With rVV10, we obtain for monoclinic C12H28NiP2Se4 (space group No. 14) (remark: doubtful) an average electron effective mass of 2.23 m_e.

With optB88-vdW, we obtain for CsPo (space group Pbam) (+3% biaxial strain in the (001) plane, other dimensions held) an average electron effective mass of 0.67 m_e.

With LAK, we obtain for ScIn2GaN4 (space group Cmmm) an average electron effective mass of 0.18 m_e.

With r2SCAN+SOC, we obtain for monoclinic NdBiO2Te (space group No. 11) an average electron effective mass of 1.12 m_e.

With r²SCAN, we obtain for BaNiO3 (space group P63mc) (-1% biaxial strain in the (10-10) plane) (remark: doubtful) an average electron effective mass of 1.46 m_e.

With HSE06, we obtain for α-lead monoxide (space group No. 129) (+2% uniaxial strain along [100], other dimensions held) an average electron effective mass of 0.33 m_e.

With PBEsol, we obtain for monoclinic CaIn2SiO6 (space group No. 9) an average electron effective mass of 0.34 m_e.

With HSEsol+SOC, we obtain for monoclinic C4H8N12Se6 (space group No. 14) (remark: doubtful: the gap is so narrow that the bands may be inverted) an average electron effective mass of 0.91 m_e.

Calculations on monoclinic C13H11Br2N2Sb (space group No. 8) (+1.6% biaxial strain in the (001) plane) with r²SCAN (remark: doubtful) yield an average electron effective mass of 3.76 m_e.

Calculations on rhombohedral NaScTe2 (space group No. 166) with r²SCAN yield an average electron effective mass of 0.62 m_e.

Calculations on monoclinic HfWO5 (space group No. 12) with AM05 (remark: doubtful) yield an average electron effective mass of 1.26 m_e.

Calculations on rhombohedral CaIn2GeO6 (space group No. 146) (R3 order with 60% unlike pairs) with PBEsol yield an average electron effective mass of 0.27 m_e.